DFT-PBEsol gives Sr$_{2}$Pd$_{2}$Al (Fdd2, No. 43) (r2SCAN structure, axes c < a < b) a ballistic conductance per unit area across the (111) plane of 0.232 ×10¹⁵ S/m².
r2SCAN+SOC predicts that Ti$_{3}$Pt$_{5}$ (Ibam, No. 72) (r2SCAN structure, axes a < c < b) has a ballistic conductance per unit area across the (111) plane of 0.332 ×10¹⁵ S/m².
DFT-PBEsol gives ZrP$_{2}$ (Pnma, No. 62) (r2SCAN structure, axes b < a < c) a ballistic conductance per unit area across the (111) plane of 0.141 ×10¹⁵ S/m².
TASK gives β-ZrSi (Cmcm, No. 63) (remark: not checked against measurements) a ballistic conductance per unit area across the (111) plane of 0.310 ×10¹⁵ S/m² and a ⟨G/A⟩ in the ballistic limit, averaged over all plane normals of 0.317 ×10¹⁵ S/m².